DFT results

formula & space group & system & method & volume [Å³ per atom] \\
\hline
rhombohedral BiAgO$_2$ & R$\bar{3}$m & +1.5% (0001) biaxial strain & PBE+D3(BJ) & 18.8 \\